DFT results

Sc1.5Zr1.5Fe2Si3 (Cmcm), random alloy | r²SCAN | V/N 16.0 Å³ per atom
Gd3Y13O24 (C2) | r²SCAN | V/N 15.1 Å³ per atom
VTeS (P3m1) | r2SCAN+rVV10 | V/N 22.1 Å³ per atom
HfxSc1−xGe2 (x = 0.75) (Cmcm), random substitutional alloy | r²SCAN | V/N 17.9 Å³ per atom